Calculated properties

V$_2$Mo$_2$O$_{11}$ (#166) / PBE0 / calculated E$_g$ (direct) 2.442 eV
ordered InTe$_{0.25}$Se$_{0.5}$S$_{0.25}$ (#8) / revPBE / atomic volume 31 Å³ per atom
β-mercury(II) sulfide / DFT (PBEsol) / polycrystalline longitudinal elastic wave velocity v$_l$ 3.273 km s⁻¹ / polycrystalline shear wave velocity 1.442 km s⁻¹ / elastic-constant Debye temperature T$_D$ 164.7 K; vs experiment: HgS (cinnabar, P3121): longitudinal speed of sound 2.4 km/s, transverse speed of sound 1.27 km/s; HgS (phase not stated): Debye temperature 152 K (calorimetric, extrapolated to 0 K)
R8 Ge (R-3) / Tersoff (force field) / total-energy difference E − E_P63/mmc 387.1 meV atom⁻¹
In$_2$Al$_5$As$_5$Sb$_2$ (#160), +1% (0001) biaxial strain / DFT (PBE) (remark: doubtful: the gap is so narrow that the bands may be inverted) / directionally averaged hole effective mass (harmonic mean) 0.103 m₀
Ru$_6$GaSn (#187) / revPBE (remark: doubtful: it includes the strain energy of another functional's geometry) / ΔH$_f$ 0.2 eV per atom
IrPtSi$_2$ (#11), -3.6% (001) biaxial strain / r2SCAN meta-GGA / calculated bandgap 0.0 eV
InGa2P3 (Cm) / DFT (PBE) / ΔH$_f$ -0.3 eV per atom